Computed values

r2SCAN meta-GGA run on interstitial H near the interface of Al2O3 on In-terminated InAs(001), 2.1 Å into the InAs from interface 2, the lower cation-terminated (001) face of InAs against Al2O3, bonded to 1 As at charge +1, bonded to 1 In at charge -1 (remark: one site in one model; one charge is only metastable; includes a wider rearrangement of the stack; not converged with the cell's size; the same calculation in HSE06 missed its lab check) finished: transition level above valence band of InAs (+1/-1) = 0.64 eV
DD-PBE0 on HSE06 geometries run on ordered Hf₀.₅Zr₀.₅O₂ (Pc), Al at the Zr position neighboring an O vacancy (Al_{Zr}–V_{O}), polar orthorhombic phase, Hf and Zr in alternate (001) planes, charge 0, spin 1/2, on the O site with 2 Hf and 2 Zr at a mean 2.19 Å, about C1 symmetry, nucleus: O with 2 Hf at 2.14 to 2.23 Å and 2 Zr at 2.16 to 2.24 Å, 2.24 Å from the atom with the most spin finished: isotropic ¹⁷O hyperfine coupling a = -8.10 MHz, axial ¹⁷O hyperfine coupling b (A∥ = a + 2b) = -3.50 MHz, quadrupole coupling eQVzz/h of ¹⁷O = -1.28 MHz, net spin on the atom (in its Voronoi cell) = 0.055 electrons
DD-PBE0 on HSE06 geometries run on zircon-type hafnium orthosilicate, Co at the Hf position (Co_{Hf}), charge -1, spin 2, about C2v symmetry, nucleus: O with 1 Si at 1.63 Å, 1 Co at 2.03 Å and 1 Hf at 2.23 Å, 2.03 Å from the atom with the most spin, mean of 2 alike finished: isotropic ¹⁷O hyperfine coupling a = -16.9 MHz, axial ¹⁷O hyperfine coupling b (A∥ = a + 2b) = -2.73 MHz, net spin on the atom (in its Voronoi cell) = 0.083 electrons
HSE06 (relaxed in HSE06) run on interstitial O in amorphous In-Ga-Zn oxide (In:Ga:Zn = 2:1:2), at a site where it rests at charge 0 as a peroxide ion, with O bonded to Ga at 2.12 Å, In at 2.23 Å, and O bonded to Ga at 1.94 Å, Zn at 1.97 Å (remark: a learned potential made the glass; not checked against measurements, and a related check on crystals missed; one site in one model; the glass itself moved as HSE06 relaxed it) finished: transition level above valence band (0/-2) = 1.44 eV
DD-r²SCAN run on α-quartz silicon dioxide (P3₂21), S at the O position neighboring a H interstitial (S_{O}–Hᵢ), total spin moment of 1 μB in the +2 charge state and 0 μB in the +1 charge state, with a metastable structure in the +1 charge state (remark: the same atoms are lower as another defect; the pair isn't bound at some charges; such values missed their lab check) finished: vertical emission energy if radiative (electron capture at charge +2) = 7.39 eV, vertical photoionization energy (electron release from charge +1) = 9.93 eV, vertical emission energy if radiative (hole capture at charge +1) = 0.65 eV, vertical photoionization energy (hole release from charge +2) = 3.19 eV
HISS run on V_O near the interfaces of a Hf₀.₅Zr₀.₅O₂/SiO₂ bilayer on Si(001), 3.6 Å into the amorphous Hf0.5Zr0.5O2 from interface 2, the first interface of SiO2 with Hf0.5Zr0.5O2, at a site bonded to 1 Hf + 3 Zr, Fermi level at the VBM of Si, against O2 molecules (remark: one site in one model; a nearby site is lower; a lower state of another sort isn't counted; not checked against measurements) finished: formation energy (charge +1) = 4.62 eV
r2SCAN meta-GGA run on ZB gallium(III) arsenide, Cu at the Ga position neighboring Si at the Ga position (Cu_{Ga}–Si_{Ga}), charge state -1 (remark: such values missed their lab check, which had only other elements; one k-point can split like atoms by about 0.3 eV) finished: initial-state Ga 2p binding-energy shift from the perfect crystal (mean over 2 atoms 3.4 Å from the defect's centre) = -0.23 eV, initial-state Ga 2p binding-energy shift from the perfect crystal (mean over 2 atoms 3.5 Å from the defect's centre) = -0.27 eV, initial-state Ga 2p binding-energy shift from the perfect crystal (mean over 2 atoms 4.5 Å from the defect's centre) = -0.38 eV, initial-state Ga 2p binding-energy shift from the perfect crystal (mean over 4 atoms 5.3 Å from the defect's centre) = -0.40 eV, initial-state Ga 2p binding-energy shift from the perfect crystal (one atom 5.9 Å from the defect's centre) = -0.37 eV
r2SCAN meta-GGA run on freestanding monolayer h-BN, recoil ejection of N from the surface, outermost N atom with 3 N-B bonds to the surface, recoil along the outward surface normal, 4.06 nm² cell, 0 K finished: mean length of its N-B bonds to the surface (before the kick) = 1.44 Å, Bader charge of the kicked N (before the kick) = -2.22 e, mean Bader charge of the B bonded to it (before the kick) = 2.22 e
r²SCAN+rVV10 run on single Mg adatom at a triangular-microfacet step edge (B step) on the (111) face of Au finished: distance to the nearest Au atom (at the step's foot) = 2.63 Å, Bader charge (at the step's foot) = 1.50 e, magnitude of its Hirshfeld spin moment (at the step's foot) = 0.00 μB
binary-encounter-Bethe (BEB) theory on G0W0 levels//ωB97X-D3(BJ) run on gaseous CoCl(NH2), name: amidochlorocobalt (remark: not checked against measurements) finished: total electron-impact ionization cross section at 70 eV = 9.55 Å², total electron-impact ionization cross section at 100 eV = 9.58 Å², total electron-impact ionization cross section at 200 eV = 8.15 Å², total electron-impact ionization cross section at 500 eV = 5.16 Å², total electron-impact ionization cross section at 1000 eV = 3.24 Å²
HSE06 hybrid DFT run on zinc-blende GaP (F-43m), P on Ga's site, charge -1, spin 1/2, about C3v symmetry, nucleus: P with 3 Ga at 2.32 Å, 3.2 Å from the atom with the most spin (remark: the isotropic part lacks core polarization) finished: principal ³¹P hyperfine value (smallest in size) = 24.6 MHz, principal ³¹P hyperfine value (middle in size) = 24.6 MHz, principal ³¹P hyperfine value (largest in size) = 38.0 MHz
r²SCAN+rVV10 run on amorphous Si3N4 with 4.3 NH2 and 4.3 NH per nm², band of the rock of NH2 bonded to Si (the lower in wavenumber of 2 such; one mode per cell) at the reacting site after the step N-H* + HfCl4 → N-HfCl3* + HCl, 1.2 nm² cell (remark: one small patch, and a learned potential made the glass; the product may have lower forms) finished: share of the named motion in the band = 44 %